First-principles data

3C-SiC [F-43m], Cu on Si's site, charge -1, 2 unpaired electrons by DFT-HSE06 (remark: rough, as its electronic state depends on the k-points) => shortest Cu–C distance around Cu (×3) 2.01 Å, harmonic copper–carbon stretch constant for the 3 closest carbon atoms 4.5 eV/Å², distance between Cu and its 4th closest C neighbour 2.02 Å, Cu–C stretching force constant for the 4th nearest C atom 5.7 eV/Å²
BN [F-43m], C on N's site next to interstitial H, charge -1, spin 1/2, about Cs symmetry by r2SCAN on HSE06 geometries (remark: this charge is never the stable one) => net spin magnetization summed over all B sites 0.69 electrons, net spin magnetization summed over all C sites 0.01 electrons, net spin magnetization summed over all H sites 0.07 electrons, net spin magnetization summed over all N sites 0.23 electrons
gas-phase H/Cl exchange between tungstenocene dihydride and BCl3, forming Cp2WHCl and BHCl2 by transition-state theory with Eckart tunneling on ωB97M-V//ωB97X-D3(BJ) (remark: not checked against measurements) => decadic logarithm of the fraction of reactive collisions in the infinite-pressure limit at 100 °C -12.6, decadic logarithm of the fraction of reactive collisions in the infinite-pressure limit at 200 °C -11.2, decadic logarithm of the fraction of reactive collisions in the infinite-pressure limit at 300 °C -10.3, decadic logarithm of the fraction of reactive collisions in the infinite-pressure limit at 400 °C -9.6
adsorbate-free β-Ga2O3(010), surface Ga atom (bonded to 3 O, and to N of the adsorbate; level with the adsorbate-free surface's top heavy atom; one of 2 alike) beside the adsorbed product of the step Hf(NMe2)4 → Hf(NMe2)3* + NMe2*, areal coverage of 0.73 per square nanometer by PBEsol ΔSCF on r2SCAN+rVV10 geometries (remark: its lab check passed, but had no case like this; the surface is metastable, as it has a lower form; its calibration, in a metal, may not carry over; the product may have lower forms) => E_B(Ga 2p3/2) (adsorbate-free surface E_vac = 0, calibrated to one experimental line) 1122.61 eV
Sb substituting for Si at the coincidence interface of tetragonal MoSi2(110) with N-terminated WC-type TaN(0001), one solute atom per 0.71 nm², matched at 4:9 surface cells, rotated by 0.1°, TaN strained by 2.8% and 2.5% by DFT-PBEsol (remark: not checked against measurements; an idealized interface, with no sites tried inside the TaN; the solute relaxes over 1 Å off that site) => segregation energy at the most stable site, relative to a substitutional site in bulk MoSi2 (negative = favorable segregation) -1.53 eV
AlN, Re_Al defect, total magnetic moment 2 μB for q = +2 and 1 μB for q = +1 by HISS (remark: this method missed its lab check) => ε(2+/1+) − E_v 2.70 eV, E_c − ε(2+/1+) 3.91 eV
homogeneous gas reaction in which Ni(CO)3 oxidatively adds SiHCl3 to afford NiH(SiCl3)(CO)3 by collision-limit rate theory on PW6B95-D3(BJ)//ωB97X-D3(BJ) (remark: the same calculation in ωB97M-V missed its lab check on rates; no saddle was found, and the real rate may be far lower; may be far slower at low pressure; the bond is only partly broken in the product) => log10 of an upper limit on the rate constant (cm³ molecule⁻¹ s⁻¹) at 100 °C in the high-pressure limit -12.4, log10 of an upper limit on the rate constant (cm³ molecule⁻¹ s⁻¹) at 200 °C in the high-pressure limit -12.9, log10 of an upper limit on the rate constant (cm³ molecule⁻¹ s⁻¹) at 300 °C in the high-pressure limit -13.1, log10 of an upper limit on the rate constant (cm³ molecule⁻¹ s⁻¹) at 400 °C in the high-pressure limit -13.3
adsorbate-free Mo(110), band of the symmetric Mo-O stretch of O bonded to three Mo (one mode per cell) at the reacting site after the step OMe* → O* + CH3* (earlier: OMe is adsorbed alone), cell covering 1.1 square nanometres by rev-vdW-DF2 (remark: such values missed their lab check in r2SCAN+rVV10; the product may have lower forms) => harmonic wavenumber 531 cm⁻¹